Task: estimate the r2SCAN+rVV10 result for the reaction O-H* + O-ZnEt* → (O)2Zn* + C2H6 (later ligand exchange; following O-H* + ZnEt2 → O-ZnEt* + C2H6; the grafted Zn is bonded to one O and two OH of the surface) on hydroxylated α-Al2O3(0001) surface (15.3 bridging OH nm⁻²) (cell cross-section 1.37 nm² parallel to the surface).
Answer: Bader charge of the reacting O atom at the transition state -1.52 e, Bader charge of the reacting H atom at the transition state 0.45 e, Bader charge of the reacting Zn atom at the transition state 1.27 e and Bader charge of the reacting C atom at the transition state -0.36 e

Q: What does r2SCAN+rVV10 give for the reaction O-H* + Hf(NEtMe)4 → O-Hf(NEtMe)3* + HNEtMe (Hf(NEtMe)4 = tetrakis(ethylmethylamido)hafnium) at a full inhibitor layer of (dimethylamino)trimethylsilane (bound by SiMe3(NMe2) + H* → SiC3H9* + C2H7N; 2.8 per nm²) on a-SiO2 with a surface OH coverage of 4.1 per nm² (cell footprint 1.45 nm²) (remark: an unconfirmed saddle; one patch of a glass that a learned potential made; the slab has a lower form)?
A: The Bader charge of the reacting O atom at the transition state is -1.60 e, the Bader charge of the reacting H atom at the transition state is 0.46 e, the Bader charge of the reacting Hf atom at the transition state is 2.43 e and the Bader charge of the reacting N atom at the transition state is -1.17 e.